Calculated properties

| Crystal | Space group | Functional | Shear modulus [GPa] | Young's modulus [GPa] |
|---|---|---|---|---|
| ZrGa2Ge | Cmcm | r2SCAN meta-GGA | 74 | 180 |
| AgInTeSe | I2_12_12_1 | r2SCAN+rVV10 | 13 | 35 |